DFT results

When Ag3PO4 (cubic, P-43n) is measured, the density is 6.37 g/cm³ (298 K). DFT (r2SCAN) gives Ag3PO4 (C2) a calculated density of 6.39 g/cm^3 and a cohesive energy of 4.12 eV per atom.
r2SCAN+U gives CaCoF6 (Fm-3m) a calculated density of 2.73 g/cm^3 and an energy relative to competing phases of 27 meV/atom.